Simulation summary

- La6Al2SiS14 [P3]: r2SCAN shifted to the HSE06 gap refractive index at 589 nm (across c) 2.62, refractive index at 589 nm (along c) 2.56
- Rb2VS3 [Cmcm]: r2SCAN+rVV10 shifted to the HSE06 gap refractive index at 589 nm (along a) 2.23, refractive index at 589 nm (along b) 2.85, refractive index at 589 nm (along c) 3.48
- ZrTaVO6 [P42nm]: r2SCAN+U shifted to the HSE06 gap refractive index at 589 nm (across c) 2.17, refractive index at 589 nm (along c) 2.26
- TlCoZrSe3 [P21/m]: r2SCAN+rVV10 shifted to the HSE06 gap refractive index at 589 nm (at 29° from a) 3.48, refractive index at 589 nm (along b) 3.64, refractive index at 589 nm (at 50° from c) 4.11
- C6H5ClN6 [Pc]: r2SCAN+rVV10 shifted to the HSE06 gap refractive index at 589 nm (at 19° from a) 1.67, refractive index at 589 nm (along b) 1.87, refractive index at 589 nm (at 20° from c) 2.00
- Sr2YCoO6 [I4/mmm]: r2SCAN+U shifted to the HSE06 gap refractive index at 589 nm (across c) 2.97, refractive index at 589 nm (along c) 3.35
- KHoS2 [R-3m]: r2SCAN+rVV10 shifted to the HSE06 gap refractive index at 589 nm (across c) 2.28, refractive index at 589 nm (along c) 2.16
- AgPtF6 [C2/c]: r2SCAN shifted to the HSE06 gap refractive index at 589 nm (along b) 2.83, refractive index at 589 nm (along a) 2.15, refractive index at 589 nm (perpendicular to the ab plane) 3.21
- TlPbTeI [R3m]: r2SCAN shifted to the HSE06 gap + spin-orbit coupling refractive index at 589 nm (across c) 4.23, refractive index at 589 nm (along c) 4.18
- CoAsO4 [C2/m]: r2SCAN+U+rVV10 shifted to the HSE06 gap refractive index at 589 nm (perpendicular to the bc plane) 1.91, refractive index at 589 nm (along b) 2.26, refractive index at 589 nm (along c) 2.30
- MnSnS4 [P2/m]: r2SCAN+rVV10 shifted to the HSE06 gap refractive index at 589 nm (perpendicular to the ab plane) 3.31, refractive index at 589 nm (along b) 4.08, refractive index at 589 nm (along a) 3.95
- Sr5(BO3)3Cl [C2221]: r2SCAN shifted to the HSE06 gap refractive index at 589 nm (along a) 1.72, refractive index at 589 nm (along b) 1.71, refractive index at 589 nm (along c) 1.71
- CsCu2Br2Cl [Cmcm]: r2SCAN+rVV10 shifted to the HSE06 gap refractive index at 589 nm (along a) 1.91, refractive index at 589 nm (along b) 1.89, refractive index at 589 nm (along c) 1.92
- HfMoO4 [I41/amd]: r2SCAN+U shifted to the HSE06 gap refractive index at 589 nm (across c) 2.47, refractive index at 589 nm (along c) 2.49
- TlMnPuCl6 [P-31c]: r2SCAN+U+rVV10 shifted to the HSE06 gap refractive index at 589 nm (across c) 1.76, refractive index at 589 nm (along c) 1.74
- K2F3 [Imma]: r2SCAN shifted to the HSE06 gap refractive index at 589 nm (along a) 1.34, refractive index at 589 nm (along b) 1.36, refractive index at 589 nm (along c) 1.59